Calculated properties

According to DFT-r2SCAN, Tl3VSe4 [No. 62] has a net magnetic moment μ of 0.0 μ_B/atom.
At the DFT-r2SCAN level, MgZnGe2As4 [No. 17] shows a net magnetic moment μ of 0.0 μ_B/atom.
At the DFT-r2SCAN level, LiY2O3 [No. 71] shows a net magnetic moment μ of 0.0 μ_B/atom.
According to DFT-r2SCAN, Zr3B4S [No. 166] has a net magnetic moment μ of 0.0 μ_B/atom.
At the r2SCAN+rVV10 level, Na2S3 [No. 15] shows a net magnetic moment μ of 0.0 μ_B/atom.
At the r2SCAN+rVV10 level, InTe3 [No. 229] shows a net magnetic moment μ of 0.0 μ_B/atom.
At the DFT-r2SCAN level, Ba3InTa4O12 [No. 229] shows a net magnetic moment μ of 0.0 μ_B/atom.
According to DFT-r2SCAN, MgZr [Pm-3m] has a net magnetic moment μ of 0.0 μ_B/atom.
At the r2SCAN+U level, Y4Cr2NbSbO14 [No. 5] (remark: the magnetic order is undecided) shows a net magnetic moment μ of 0.3 μ_B/atom.
At the DFT-PBEsol level, Ca5Sm2Rh [No. 166] (remark: 4f moments left out) shows a net magnetic moment μ of 0.0 μ_B/atom.
At the DFT-r2SCAN level, InGa2N3 [No. 169] shows a net magnetic moment μ of 0.0 μ_B/atom.
At the DFT-r2SCAN level, Re4Pt3 [No. 164] shows a net magnetic moment μ of 0.0 μ_B/atom.
At the DFT-r2SCAN level, Rb2Mo3O9(TeO3) [No. 159] shows a net magnetic moment μ of 0.0 μ_B/atom.
According to DFT-r2SCAN, DyGaSn [P63/mmc] (remark: 4f moments left out) has a net magnetic moment μ of 0.0 μ_B/atom.
At the DFT-r2SCAN level, luzonite-type InGa3N4 shows a net magnetic moment μ of 0.0 μ_B/atom.
At the DFT-r2SCAN level, MgRuSn4 [I4/mcm] shows a net magnetic moment μ of 0.0 μ_B/atom.